{"compound": "Ge", "space_group": "Fd3̄m, no. 227", "system": "ordered alloy with Si substituting for 1 of 16 Ge atoms, neutral Ge15Si cell of symmetry F-43m", "method": "RPBE", "lattice constant a_avg expressed for the parent unit cell [Å]": 5.795}
{"compound": "TiN", "space_group": "Fm-3m", "system": "ordered alloy with Fe on 1 of 8 Ti sites, neutral Ti7FeN8 cell of symmetry Fm-3m", "method": "RPBE", "lattice constant a_avg expressed for the parent unit cell [Å]": 4.273}